Computed values

1. 4H-SiC, pair made of a P substitutional on C and a Sc substitutional on Si, 4H polytype, charge +1, spin 1/2, on the quasi-cubic site of C and the quasi-cubic site of Si, about Cs symmetry, nucleus: C with 3 Si at 1.86 to 1.91 Å and 1 Sc at 2.14 Å, with the most spin: PBEsol on HSE06 geometries ¹³C isotropic hyperfine parameter a_iso 37.1 MHz, dipolar part of the ¹³C hyperfine interaction, (A∥ − A_iso)/2 34.0 MHz, net unpaired spin inside the atomic Voronoi polyhedron 0.361 electrons
2. C [Fd-3m], vacancy of C next to a vacancy of C, charge -1, spin 1/2, about Cs symmetry, nucleus: C with 4 C at 1.54 to 1.55 Å, 5.3 Å from the atom with the most spin, mean of 2 alike: r²SCAN on HSE06 geometries (remark: may be spin-contaminated; in a test radical the isotropic part was over 25% off the all-electron value) ¹³C isotropic hyperfine parameter a_iso -29.2 MHz, dipolar part of the ¹³C hyperfine interaction, (A∥ − A_iso)/2 -3.96 MHz
3. w-AlN, pair made of a Be substitutional on Al and a C substitutional on N, charge +1, spin 1/2, about Cs symmetry, nucleus: C with 1 N at 1.53 Å, 1 Be at 1.85 Å and 3 Al at 1.94 to 2.23 Å, part of the defect and with the most spin: PBEsol on HSE06 geometries (remark: this charge is never the stable one) ¹³C isotropic hyperfine parameter a_iso 31.6 MHz, dipolar part of the ¹³C hyperfine interaction, (A∥ − A_iso)/2 46.5 MHz, net unpaired spin inside the atomic Voronoi polyhedron 0.503 electrons
4. cubic BN [No. 216], pair made of a C substitutional on N and a Mg substitutional on B, charge -1, spin 1/2, about C3v symmetry, nucleus: C with 3 B at 1.54 Å and 1 Mg at 1.88 Å, part of the defect and with the most spin: PBEsol on HSE06 geometries ¹³C isotropic hyperfine parameter a_iso 55.8 MHz, dipolar part of the ¹³C hyperfine interaction, (A∥ − A_iso)/2 64.9 MHz, net unpaired spin inside the atomic Voronoi polyhedron 0.582 electrons
5. β-Ga₂O₃ [No. 12], C substitutional on O, charge -1, spin 1/2, on the O site with 3 Ga at a mean 1.87 Å, about Cs symmetry, nucleus: C with 3 Ga at 1.87 to 1.90 Å, part of the defect and with the most spin: HSE ¹³C isotropic hyperfine parameter a_iso 81.7 MHz, dipolar part of the ¹³C hyperfine interaction, (A∥ − A_iso)/2 69.4 MHz, net unpaired spin inside the atomic Voronoi polyhedron 0.808 electrons, net s-electron spin within the atom's projector augmented-wave sphere 0.025 electrons, p contribution to the site's PAW-sphere spin magnetisation 0.392 electrons
6. m-ZrO₂, pair made of a C substitutional on O and a Ta substitutional on Zr, charge 0, spin 1/2, on the O site with 4 Zr at a mean 2.21 Å, about C1 symmetry, nucleus: C with 1 Ta at 2.04 Å and 3 Zr at 2.25 to 2.35 Å, part of the defect and with the most spin: DD-PBE0 on HSE06 geometries (remark: this charge is never the stable one) ¹³C isotropic hyperfine parameter a_iso 27.9 MHz, dipolar part of the ¹³C hyperfine interaction, (A∥ − A_iso)/2 57.0 MHz, net unpaired spin inside the atomic Voronoi polyhedron 0.684 electrons
7. alpha-Al2O3 [R-3c], C on O's site next to C on O's site, charge +1, spin 1/2, about C1 symmetry, nucleus: C with 1 C at 1.32 Å and 3 Al at 2.02 to 2.09 Å, part of the defect and with the most spin: HSE ¹³C isotropic hyperfine parameter a_iso 15.9 MHz, dipolar part of the ¹³C hyperfine interaction, (A∥ − A_iso)/2 36.2 MHz, net unpaired spin inside the atomic Voronoi polyhedron 0.338 electrons, net s-electron spin within the atom's projector augmented-wave sphere 0.008 electrons, p contribution to the site's PAW-sphere spin magnetisation 0.175 electrons